Computed values

Σ55 (9-52)[11-2] symmetric tilt grain boundary in bcc Mo
functional: PBEsol + Landauer transport
remark: the same calculation in r2SCAN missed its lab check
specific resistance: 0.943 fΩ m²
average electron reflection coefficient: 54.0 %
Landauer G/A: 0.5727 ×10¹⁵ S/m²

Σ11 (441)/(-2-25)[1-10] asymmetric tilt grain boundary in bcc W
functional: PBEsol + SOC + Landauer transport
remark: the same calculation in r2SCAN missed its lab check
specific resistance: 1.97 fΩ m²
mean electron reflection probability for incidence from the (441) grain: 59.8 %
mean electron reflection probability for incidence from the (-2-25) grain: 61.1 %
Landauer G/A: 0.3072 ×10¹⁵ S/m²

C11b MoSi2(110) / CsCl-type IrAl(110) junction, bottom-to-top order, 8:11 surface-cell match, maximum strain 2%, 13° twist between close-packed rows of successive crystals
functional: PBEsol + SOC + Landauer transport
remark: the same calculation in r2SCAN missed its lab check on sharp joins of pure metals; an idealized interface; sensitive to the cell, as the crystal has few channels
specific resistance: 21.6 fΩ m²
average electron reflection probability R from the lower MoSi2 side: 68.6 %
R̄ for electrons incident from the upper IrAl: 88.5 %
Landauer G/A: 0.03637 ×10¹⁵ S/m²

asymmetric 83° grain boundary (0 1 -3)/(-5 6 7) in D022 Al3Ti
functional: r2SCAN + Landauer transport
remark: this method missed its lab check on pure metals' clean boundaries; a form of nearly equal energy has another resistance
specific resistance: 2.46 fΩ m²
mean electron reflection probability for incidence from the (0 1 -3) grain: 56.5 %
mean electron reflection probability for incidence from the (-5 6 7) grain: 55.5 %
Landauer G/A: 0.2276 ×10¹⁵ S/m²

the Σ41 (910)[001] symmetric tilt grain boundary in fcc Ir
functional: LAK + Landauer transport
remark: the same calculation in r2SCAN missed its lab check
specific resistance: 0.401 fΩ m²
average electron reflection coefficient: 44.5 %
Landauer G/A: 1.110 ×10¹⁵ S/m²

the Σ11 (77-1)/(-5-57)[1-10] asymmetric tilt grain boundary in fcc Rh
functional: PBEsol + Landauer transport
remark: the same calculation in r2SCAN missed its lab check
specific resistance: 0.382 fΩ m²
mean electron reflection probability for incidence from the (77-1) grain: 47.2 %
mean electron reflection probability for incidence from the (-5-57) grain: 45.5 %
Landauer G/A: 1.213 ×10¹⁵ S/m²

asymmetric 40.5° grain boundary (5 -14 3)/(-5 -13 6) (Σ23) in fcc Al
functional: LAK + Landauer transport
remark: the same calculation in r2SCAN missed its lab check
specific resistance: 0.418 fΩ m²
mean electron reflection probability for incidence from the (5 -14 3) grain: 37.5 %
mean electron reflection probability for incidence from the (-5 -13 6) grain: 36.4 %
Landauer G/A: 0.8839 ×10¹⁵ S/m²

BCC W(110) to CsCl-type RuSi(110) contact, bottom-to-top order, 11:6 surface-cell match, maximum strain 2.1%, 9° twist between close-packed rows of successive crystals
functional: PBEsol + Landauer transport
remark: the same calculation in r2SCAN missed its lab check on sharp joins of pure metals; an idealized interface
specific resistance: 4.01 fΩ m²
R̄ (incident from bottom W): 81.6 %
R̄ for electrons incident from the upper RuSi: 55.7 %
Landauer G/A: 0.1711 ×10¹⁵ S/m²

Σ25 (430)[001] symmetric tilt grain boundary in CsCl-type RuAl
functional: LDA + Landauer transport
remark: the same calculation in r2SCAN missed its lab check on pure metals' clean boundaries; may depend on the cell's size; its magnetic state is unsure
specific resistance: 0.803 fΩ m²
average electron reflection coefficient: 52.2 %
Landauer G/A: 0.6499 ×10¹⁵ S/m²

Σ7 (21-30)[0001] symmetric tilt grain boundary in AlB2-type TiB2
functional: PBEsol + Landauer transport
remark: the same calculation in r2SCAN missed its lab check on pure metals' clean boundaries
specific resistance: 2.51 fΩ m²
average electron reflection coefficient: 46.4 %
Landauer G/A: 0.1851 ×10¹⁵ S/m²

fcc Cu(111) / Al-terminated Cmmm Al2Ti(001) junction, bottom-to-top order, 18:4 surface-cell match, maximum strain 2.5%, 2° twist between close-packed rows of successive crystals
functional: LAK + Landauer transport
remark: the same calculation in r2SCAN missed its lab check on sharp joins of pure metals; an idealized interface
specific resistance: 4.42 fΩ m²
R̄ (incident from bottom Cu): 85.9 %
R̄ for electrons incident from the upper Al2Ti: 53.3 %
Landauer G/A: 0.1577 ×10¹⁵ S/m²

C11b MoSi2(110)/C/C11b MoSi2(110) junction with 2.8 C atoms/nm², sequence from the lowest layer up, close-packed atomic rows parallel to each other
functional: LAK + Landauer transport
remark: the same calculation in r2SCAN missed its lab check on sharp joins of pure metals; an idealized interface; sensitive to the cell, as the crystal has few channels
specific resistance: 4.84 fΩ m²
average electron reflection coefficient: 33.5 %
Landauer G/A: 0.06926 ×10¹⁵ S/m²